DFT results

LDA on r2SCAN+rVV10 geometries gives an antipolar o-HfO₂ (100) film (Pbca, freestanding, 6 cation layers thick) (indexing cell 10.0 Å × 5.2 Å × 5.0 Å, O-to-NH substitution density of 2 per 26 Å² per side) (remark: not checked against measurements; the bare film is only metastable) a total-energy change per substitution of NH for O on the bare film, with uptake of NH₃ and release of H₂O (negative when energetically favoured) of 0.734 eV.
one-shot HSE06 on r2SCAN+rVV10 orbitals and geometries gives a substrate-free ZrO₂ film 8 cation layers thick, cut parallel to the (112) plane of the tetragonal P42/nmc crystal (1 oxygen per 37 Å² of each face exchanged for 2 fluorine apiece, indices for lattice parameters 3.6, 3.6 and 5.2 Å) (remark: not checked against measurements; the bare film is only metastable; it may have no barrier to the lower form; only metastable) an oxygen-to-fluorine substitution energy of the bare film per O replaced by 2 F (reactant HF, byproduct H₂O, negative if favorable) of -3.023 eV and a change in ionization potential relative to the bare film (from the bulk VBM, averaged over both surfaces) of 1.70 eV.